formula; theory; remark; reaction energy at infinite separation of the adsorbed species [eV]
CH3C(CH)CH3* → CH3C(C)CH3* + H* on D0₂₃-ZrAl3(110), Al-terminated; r2SCAN+rVV10//rev-vdW-DF2; not checked against measurements; 0.35